DFT results

Crystal; Space group; System; Method; Remark; Threshold Xe ion energy for any lasting displacement damage [eV]; Minimum electron kinetic energy to reach the recoil threshold for any residual lattice damage [keV]
GaP; F-43m; primary P recoil, 4 Ga nearest neighbours, 144-atom supercell at 0 K, initial velocity ~3° from [110] and 33° from the vector to one of those neighbours, aimed to pass 0.2 Å from the P atom 3.9 Å ahead; r2SCAN molecular dynamics; "not checked against measurements; from the kinematics of one head-on collision with a free atom"; 24.3; 180